First-principles data

HfN4Zr2 (1 1 0) surface (Fd-3m, #227) by r2SCAN → surface energy σ 1.9 J/m2
ordered In0.5Ga0.5 (2 1 1) surface (P4/mmm, #123) by r²SCAN+rVV10 → surface energy σ 0.5 J/m2